Calculated properties

amorphous Al2O3 with 7.2×10¹⁴ OH/cm², reaction O-H* + WCl5 → O-WCl4* + HCl, 1.11 nm² cell; rev-vdW-DF2//r2SCAN+rVV10 (remark: not checked against measurements; one patch of a glass that a learned potential made; the slab has a lower form); energy change of reaction from isolated reactants to adsorbed products: -1.89 eV; overall reaction energy, separated reactants to separated products: -1.47 eV; by-product desorption energy: 0.42 eV
acetylacetone (enol) adsorbed on bare TiN(111), ending in Ti, coverage 1.08 per nm², intact; rev-vdW-DF2 (remark: at best metastable, as a reacted form is lower in r2SCAN+rVV10); minimum O-Ti distance between adsorbate O and surface Ti: 2.08 Å
hydroxylated monoclinic HfO2(-111), with 2.3 terminal OH and 2.3 bridging OH per nm², band of the Hf-O stretch of OH bonded to Hf and Zn (mixed with the skeletal bend at Zn bonded to C and two O; one mode per cell) at the reacting site after the step O-H* + ZnEt2 → O-ZnEt* + C2H6, 1.3 nm² cell; PBEsol (remark: not checked against measurements; the product may have lower forms); out-of-plane IR intensity per cell: 15 km/mol
amorphous gallium zinc oxide with an atomic Ga:Zn ratio of 1:2, O atom (neighbours Ga at 1.85 Å (which has 4 O), Ga at 1.89 Å (5 O), Zn at 1.97 Å (4 O); H at 2.25 Å; 2.25 Å from the defect) at interstitial H (charge 0; as H on metal; nearest metals Zn at 1.8 Å, Zn at 2.3 Å, Zn at 2.4 Å, Ga at 2.7 Å and Ga at 2.8 Å); r2SCAN (remark: a learned potential made the glass; the structure isn't a minimum in HSE06; this form is never the stable one in HSE06); contact hyperfine parameter for O-17: -32.9 MHz; principal value of A(¹⁷O) with the smallest magnitude: -17.6 MHz; principal value of A(¹⁷O) with the second-largest magnitude: -17.9 MHz; ¹⁷O hyperfine principal value (largest in magnitude): -63.1 MHz
p-OSG (SiCOH) with 2 CH3 per 3 Si (cell composition Si27C18O45H54), reaction Si-O + HCl → Si-Cl + H-O of one molecule with one Si-O bond, at one 1.61 Å bond picked as typical, with the attacked Si bonded to 4 O, and the leaving O to 2 Si at an angle of 149° to the bond; transition-state theory on r2SCAN+rVV10 (remark: not checked against measurements; the glass is a bond-switching model; may be several orders of magnitude too high; rough, as the saddle's unstable mode wasn't resolved; no tunnelling or back reaction); log₁₀ k (k in s⁻¹, from the reactant complex, 25 °C): -18.6; reaction rate per bond at 25 °C in equilibrium with a gas reservoir at 1 bar (log10 of the value in s⁻¹): -19.2
bare RuAl (110) substrate, C atom (in C2H6N; bonded to 3 H and N, and to Ru of the surface) of reacted Sn(NMe2)4 (split into C6H18N3Sn (on Al and Ru) and C2H6N (on Al and Ru)), coverage 1.00 per nm²; r2SCAN on r2SCAN+rVV10 geometries (remark: other products may be lower); Bader charge on C in the ground state: 0.34 e; C Bader charge (core-hole state, incl. hole charge): -0.77 e; ΔN_Bader of the adsorbate (core-hole state minus ground state, overestimates charge transfer): 0.60
amorphous indium zinc oxide with an atomic In:Zn ratio of 1:1, O atom (bonded to 4 Zn; 3.41 Å from the defect) at interstitial H (charge +1; as a hydroxyl; nearest metals Zn at 2.4 Å, In at 2.5 Å, Zn at 2.6 Å, In at 2.6 Å and In at 2.7 Å); HSE06 on r2SCAN geometries (remark: such values missed their lab check; a learned potential made the glass); ¹⁷O quadrupolar coupling constant C_Q: 2.61 MHz
reaction SnCl2(C2H4)(g) + e⁻ → SnCl2⁺(g) + C2H4(g) + 2e⁻; PBE0-D3(BJ)//ωB97X-D3(BJ) (remark: not checked against measurements); reaction threshold energy from thermochemistry at 0 K: 10.23 eV